1. GaInZn<sub>3</sub>O<sub>6</sub> [R3m, No. 160]: DFT (r2SCAN) electron DOS mass m<sub>de</sub> 0.22 m₀, effective density of states in the conduction band at room temperature 2.7e+18 per cm³, E<sub>CB2</sub> − E<sub>CB1</sub> 1.56 eV, m<sub>h</sub>* 2.2 m₀, hole DOS effective mass 4.2 m₀, valence-band effective DOS at room temperature 2.2e+20 per cm³
2. AuRbSe [Pmma, No. 51]: r²SCAN+rVV10 electron DOS mass m<sub>de</sub> 0.65 m₀, effective density of states in the conduction band at room temperature 1.3e+19 per cm³, E<sub>CB2</sub> − E<sub>CB1</sub> 0.68 eV, m<sub>h</sub>* 0.42 m₀, hole DOS effective mass 2.4 m₀, valence-band effective DOS at room temperature 9.1e+19 per cm³
3. Na2(OH)F [P21/m]: r²SCAN+rVV10 electron DOS mass m<sub>de</sub> 0.54 m₀, effective density of states in the conduction band at room temperature 9.9e+18 per cm³, E<sub>CB2</sub> − E<sub>CB1</sub> 3.38 eV, m<sub>h</sub>* 3.1 m₀, hole DOS effective mass 7.8 m₀, valence-band effective DOS at room temperature 5.5e+20 per cm³
4. OsNaRbF<sub>6</sub> [P312, No. 149]: DFT (r2SCAN) electron DOS mass m<sub>de</sub> 25 m₀, effective density of states in the conduction band at room temperature 3.1e+21 per cm³, CB1–CB2 separation within the CBM spin channel 0.00 eV, energy offset to the CBM of the other spin channel 2.19 eV, hole DOS effective mass 18 m₀, valence-band effective DOS at room temperature 1.9e+21 per cm³
5. SnKO<sub>2</sub> [P-1, No. 2]: DFT (r2SCAN) electron DOS mass m<sub>de</sub> 0.75 m₀, effective density of states in the conduction band at room temperature 1.6e+19 per cm³, E<sub>CB2</sub> − E<sub>CB1</sub> 0.24 eV, m<sub>h</sub>* 2.4 m₀, hole DOS effective mass 3.8 m₀, valence-band effective DOS at room temperature 1.9e+20 per cm³
6. Ca3TeS2 [P-3m1]: r²SCAN+rVV10 electron DOS mass m<sub>de</sub> 1.0 m₀, effective density of states in the conduction band at room temperature 2.7e+19 per cm³, E<sub>CB2</sub> − E<sub>CB1</sub> 1.56 eV, m<sub>h</sub>* 0.83 m₀, hole DOS effective mass 1.5 m₀, valence-band effective DOS at room temperature 4.7e+19 per cm³
7. AcRbS<sub>2</sub> [R-3m, No. 166]: r²SCAN+rVV10 electron DOS mass m<sub>de</sub> 1.4 m₀, effective density of states in the conduction band at room temperature 4.2e+19 per cm³, E<sub>CB2</sub> − E<sub>CB1</sub> 2.10 eV, m<sub>h</sub>* 2.5 m₀, hole DOS effective mass 6.6 m₀, valence-band effective DOS at room temperature 4.3e+20 per cm³
8. C<sub>22</sub>H<sub>14</sub>BrN<sub>3</sub> [Cc, No. 9]: r²SCAN+rVV10 electron DOS mass m<sub>de</sub> 18 m₀, effective density of states in the conduction band at room temperature 1.9e+21 per cm³, E<sub>CB2</sub> − E<sub>CB1</sub> 0.00 eV, m<sub>h</sub>* 16 m₀, hole DOS effective mass 8.5 m₀, valence-band effective DOS at room temperature 6.2e+20 per cm³
9. Na3ScRh2O6 [C2/m]: DFT (r2SCAN) electron DOS mass m<sub>de</sub> 3.0 m₀, effective density of states in the conduction band at room temperature 1.3e+20 per cm³, E<sub>CB2</sub> − E<sub>CB1</sub> 0.29 eV, m<sub>h</sub>* 8.3 m₀, hole DOS effective mass 12 m₀, valence-band effective DOS at room temperature 9.9e+20 per cm³
10. Tc<sub>2</sub>CaO<sub>8</sub> [P-3m1, No. 164]: r²SCAN+rVV10 electron DOS mass m<sub>de</sub> 3.1 m₀, effective density of states in the conduction band at room temperature 1.4e+20 per cm³, E<sub>CB2</sub> − E<sub>CB1</sub> 0.00 eV, m<sub>h</sub>* 4.9 m₀, hole DOS effective mass 14 m₀, valence-band effective DOS at room temperature 1.3e+21 per cm³
11. ordered Ba<sub>0.5</sub>Ca<sub>0.5</sub>Se [R3m, No. 160]: r²SCAN+rVV10 electron DOS mass m<sub>de</sub> 1.4 m₀, effective density of states in the conduction band at room temperature 4.2e+19 per cm³, E<sub>CB2</sub> − E<sub>CB1</sub> 1.92 eV, m<sub>h</sub>* 0.51 m₀, hole DOS effective mass 0.64 m₀, valence-band effective DOS at room temperature 1.3e+19 per cm³
12. Cd<sub>2</sub>MgCs<sub>2</sub>Se<sub>4</sub> [C2/m, No. 12]: r²SCAN+rVV10 electron DOS mass m<sub>de</sub> 0.23 m₀, effective density of states in the conduction band at room temperature 2.8e+18 per cm³, E<sub>CB2</sub> − E<sub>CB1</sub> 1.07 eV, m<sub>h</sub>* 1.3 m₀, hole DOS effective mass 3.3 m₀, valence-band effective DOS at room temperature 1.5e+20 per cm³
13. ordered Hg<sub>0.5</sub>Cd<sub>0.5</sub>Te [Cm, No. 8]: r²SCAN+rVV10 electron DOS mass m<sub>de</sub> 0.036 m₀, effective density of states in the conduction band at room temperature 1.7e+17 per cm³, E<sub>CB2</sub> − E<sub>CB1</sub> 0.82 eV, m<sub>h</sub>* 0.77 m₀, hole DOS effective mass 1.1 m₀, valence-band effective DOS at room temperature 2.8e+19 per cm³
14. Li3Dy2ErS6 [C2/m]: DFT (r2SCAN) electron DOS mass m<sub>de</sub> 1.2 m₀, effective density of states in the conduction band at room temperature 3.2e+19 per cm³, E<sub>CB2</sub> − E<sub>CB1</sub> 0.64 eV, m<sub>h</sub>* 0.96 m₀, hole DOS effective mass 2.7 m₀, valence-band effective DOS at room temperature 1.1e+20 per cm³
15. K2Sn(AsO4)2 [P-3]: DFT (r2SCAN) electron DOS mass m<sub>de</sub> 0.53 m₀, effective density of states in the conduction band at room temperature 9.7e+18 per cm³, E<sub>CB2</sub> − E<sub>CB1</sub> 1.97 eV, m<sub>h</sub>* 11 m₀, hole DOS effective mass 16 m₀, valence-band effective DOS at room temperature 1.6e+21 per cm³
16. SrLu2O4 [Cmcm]: DFT (r2SCAN) electron DOS mass m<sub>de</sub> 0.70 m₀, effective density of states in the conduction band at room temperature 1.5e+19 per cm³, E<sub>CB2</sub> − E<sub>CB1</sub> 0.32 eV, m<sub>h</sub>* 2.3 m₀, hole DOS effective mass 4.0 m₀, valence-band effective DOS at room temperature 2e+20 per cm³
17. C<sub>20</sub>H<sub>18</sub>N<sub>4</sub>O<sub>15</sub>P<sub>2</sub>V<sub>4</sub> [P-1, No. 2]: r²SCAN+rVV10 electron DOS mass m<sub>de</sub> 20 m₀, effective density of states in the conduction band at room temperature 2.2e+21 per cm³, CB1–CB2 separation within the CBM spin channel 0.32 eV, m<sub>h</sub>* 46 m₀, hole eff. mass (in-plane) 31 m₀, hole DOS effective mass 14 m₀
18. Li2CaHfSe4 [P2/m]: DFT (r2SCAN) electron DOS mass m<sub>de</sub> 0.95 m₀, effective density of states in the conduction band at room temperature 2.3e+19 per cm³, E<sub>CB2</sub> − E<sub>CB1</sub> 1.49 eV, m<sub>h</sub>* 0.67 m₀, hole DOS effective mass 1.5 m₀, valence-band effective DOS at room temperature 4.8e+19 per cm³
19. Cs2Zn5(HPO4)6·4H2O [P-1]: r²SCAN+rVV10 electron DOS mass m<sub>de</sub> 0.51 m₀, effective density of states in the conduction band at room temperature 9.1e+18 per cm³, E<sub>CB2</sub> − E<sub>CB1</sub> 1.92 eV, m<sub>h</sub>* 26 m₀, hole DOS effective mass 16 m₀, valence-band effective DOS at room temperature 1.6e+21 per cm³
20. orthorhombic ZnAs: DFT (r2SCAN) electron DOS mass m<sub>de</sub> 0.78 m₀, effective density of states in the conduction band at room temperature 1.7e+19 per cm³, E<sub>CB2</sub> − E<sub>CB1</sub> 0.28 eV, m<sub>h</sub>* 0.31 m₀, hole DOS effective mass 0.56 m₀, valence-band effective DOS at room temperature 1.1e+19 per cm³
21. C4H14F5InN2 [Ibam]: r²SCAN+rVV10 electron DOS mass m<sub>de</sub> 1.6 m₀, effective density of states in the conduction band at room temperature 4.9e+19 per cm³, E<sub>CB2</sub> − E<sub>CB1</sub> 1.41 eV, m<sub>h</sub>* 9.9 m₀, hole DOS effective mass 13 m₀, valence-band effective DOS at room temperature 1.2e+21 per cm³
22. Tl<sub>3</sub>CsSe<sub>2</sub> [C2/m, No. 12]: r²SCAN+rVV10 electron DOS mass m<sub>de</sub> 0.77 m₀, effective density of states in the conduction band at room temperature 1.7e+19 per cm³, E<sub>CB2</sub> − E<sub>CB1</sub> 0.26 eV, m<sub>h</sub>* 1.0 m₀, hole DOS effective mass 1.9 m₀, valence-band effective DOS at room temperature 6.4e+19 per cm³
23. WTaTlO<sub>6</sub> [Ima2, No. 46]: DFT (r2SCAN) electron DOS mass m<sub>de</sub> 3.0 m₀, effective density of states in the conduction band at room temperature 1.3e+20 per cm³, E<sub>CB2</sub> − E<sub>CB1</sub> 0.07 eV, m<sub>h</sub>* 5.8 m₀, hole DOS effective mass 16 m₀, valence-band effective DOS at room temperature 1.5e+21 per cm³
24. NpPrRb<sub>2</sub>O<sub>6</sub> [Fm-3m, No. 225]: DFT (r2SCAN) electron DOS mass m<sub>de</sub> 48 m₀, effective density of states in the conduction band at room temperature 8.4e+21 per cm³, E<sub>CB2</sub> − E<sub>CB1</sub> 0.79 eV, m<sub>h</sub>* 2.3 m₀, hole DOS effective mass 26 m₀, valence-band effective DOS at room temperature 3.4e+21 per cm³